Calculated properties

With ωB97M-V//r2SCAN+rVV10, we obtain for the reaction N-H* + Ge2H6 → N-GeH3* + GeH4 on amorphous Si3N4 with 4.3 NH2 and 4.3 NH per nm² (1.16 nm² cell) (remark: r2SCAN+rVV10 missed its lab check on barriers; its edge-sharing tetrahedra may be unusually reactive; one patch of a glass that a learned potential made; the slab has a lower form) an activation energy from the adsorbed state of 1.59 eV and a transition-state energy referenced to the reactants at infinite separation of 1.03 eV. Calculations on the nearest metal to an H on metal at an O vacancy holding two H (charge 0) in amorphous InGaZnO4 (cooled at 270 K/ps) with LAK ΔSCF on r2SCAN geometries (remark: not checked against measurements; a learned potential made the glass; some sites include a lasting rearrangement of the glass) yield an avg. ΔBE(Ga 2p) (8 Ga sites, vs. mean Ga BE of the defect-free film) of 0.10 eV, a ΔEB(Ga 2p) relative to the Ga average in the defect-free film (minimum of 8 Ga sites) of -0.13 eV, a maximum ΔEB(Ga 2p) over 8 Ga-occupied sites, referenced to the mean for Ga in the defect-free film of 0.33 eV, a Ga 2p binding energy shift scatter (1σ, 8 sites where the selected atom is Ga) of 0.16 eV, an avg. ΔBE(Zn 2p) (5 Zn sites, vs. mean Zn BE of the defect-free film) of 0.13 eV and a ΔEB(Zn 2p) relative to the Zn average in the defect-free film (minimum of 5 Zn sites) of 0.05 eV. With optB88-vdW//r2SCAN+rVV10, we obtain for the reaction O-[C3H9Si]* + HfCp2Me2 → O-Hf(C5H5)2Me* + [C3H9Si]Me (HfCp2Me2 = bis(cyclopentadienyl)dimethylhafnium) at a full inhibitor layer of (dimethylamino)trimethylsilane (bound by SiMe3(NMe2) + H* → SiC3H9* + C2H7N; 2.8 per nm²), less one molecule per cell, on amorphous SiO2 with 4.1 OH per nm² (1.45 nm² cell) (remark: not checked against measurements; one patch of a glass that a learned potential made; the slab has a lower form) a reaction energy to the adsorbed products, relative to the separated reactants of -0.41 eV. Calculations on an O atom (bonded to 3 In at 2.11 to 2.18 Å; 3.8 Å into the amorphous In2O3 from the interface) in a stack of amorphous HfO2 on amorphous In2O3 with HSE06 (remark: one small model of the interface) yield a ground-state intrinsic atomic orbital charge q_IAO of O of -0.84 e. Calculations on interstitial P in NiAl (Pm-3m) (under 1 bar of P2, if no compound forms) with r2SCAN+rVV10 on rescaled r2SCAN geometries (remark: not checked against measurements) yield a common logarithm of the equilibrium P-to-host atom ratio in solid solution at 100 °C of -47.7, a common logarithm of the equilibrium P-to-host atom ratio in solid solution at 400 °C of -28.1 and a common logarithm of the equilibrium P-to-host atom ratio in solid solution at 800 °C of -19.0. With LDA, we obtain for polar orthorhombic (Pca21) Hf0.5Zr0.5O2 with Ti on 6.25% of the cation sites ((001) film at +2% biaxial strain, one quasi-random Hf15Zr15Ti2O64 cell, uniform polarization reversal with the polar and spacer layers swapping roles) (remark: not checked against measurements) a polarisation switching barrier of 14.0 meV per formula unit, an energy difference between the reversed and initial states at fixed dopant positions of -0.2 meV per formula unit and a Psp (half the switching charge along c) of 48.5 μC/cm². Calculations on an unsupported 5-cation-layer (111) slab cleaved from ferroelectric o-Hf₀.₅Zr₀.₅O₂ (Pca21) (polar axis c, Hf and Zr in alternate planes, with 1 × (NH2⁻ added on the positive face and H⁺ added on the negative face) per 45 Å² cell) with r2SCAN+rVV10 (remark: not checked against measurements) yield a vertical distance from cation layer 1 to cation layer 2, counted from the surface with positive bound charge of 2.966 Å, a vertical distance from cation layer 2 to cation layer 3, counted from the surface with positive bound charge of 2.940 Å, a vertical distance from cation layer 3 to cation layer 4, counted from the surface with positive bound charge of 2.949 Å and a vertical distance from cation layer 4 to cation layer 5, counted from the surface with positive bound charge of 2.936 Å. Calculations on single Zn adatom on a free-standing pristine 1T-TiS₂ monolayer with rev-vdW-DF2 on r2SCAN+rVV10 geometries (remark: the same calculation in r2SCAN+rVV10 missed its lab check) yield an E_sheet + E_free atom − E_sheet+atom at the most stable site of 0.63 eV and a saddle-point energy for permeation relative to the free atom of 1.50 eV. With ωB97X-D3(BJ), we obtain for gaseous HfPhCl3⁻ (doublet, anion of: trichloro(phenyl)hafnium) a Hf Hirshfeld charge of 0.42 e, a Hirshfeld charge on the phenyl ligand of -0.46 e, a lowest net atomic charge on Cl from Hirshfeld population analysis of -0.34 e, a most positive Hirshfeld charge on a single Cl atom of -0.31 e, a Hirshfeld spin density on Hf of 0.80 and a Hirshfeld spin population on the phenyl ligand of 0.09. Calculations on the decomposition of surface-bound AlHF₂ to surface-bound AlHF and fluorine adatom on W(110) with r2SCAN+rVV10//rev-vdW-DF2 (remark: the same calculation in rev-vdW-DF2 missed its lab check) yield a barrier height from the adsorbed reactant to the transition state of 0.57 eV and a transition-state energy relative to the gas-phase reactant of -2.36 eV. Calculations on one Br atom on free-standing monolayer 1H-WS2 with one S vacancy in the upper face (at the transition state for passing through) with r2SCAN+rVV10 (remark: bonds of the sheet break open) yield a height above the sheet's mid-plane of -0.83 Å, a QTAIM charge of Br of -0.37 e, a magnetic moment in the PAW sphere of Br of 0.00 μB, a shortest distance between the guest Br and the W atoms of the sheet of 2.43 Å, a largest shift in position of a sheet atom of 1.54 Å and a deformation energy E_def of the sheet of 8.39 eV. With RPBE-D3//r2SCAN+rVV10, we obtain for SiHCl₃/Si(100)-(2×1) with NH₂ and H on opposite ends of each dimer and every NH₂ on the same side of the row (coverage 0.85 per nm², intact) (remark: not checked against measurements; distant slab atoms move, so it may depend on the cell's size) an adsorption energy E_ads (negative = exothermic) of -0.37 eV.